Calculations on the (11-20) facet of InGa2AlP4 (P3m1, #156) (9.8-Å-thick slab) with GGA-PBEsol yield a surface formation energy of 0.71 J m-2.
With GGA-PBEsol, we obtain for Ca substituting for Mg in Ba2MgBiO6 (Fm-3m) (1 in 4) a ΔE_sub of -0.23 eV.
Calculations on V6CoPd (Pm-3, #200) with optB88-vdW yield a density of states N(E) averaged over approximately E_F ± 0.4 eV of 1.300 states/eV per atom.
Calculations on Hf4CuGa (P4/mcc) with r2SCAN meta-GGA yield a volume per atom of 19.1 A^3/atom.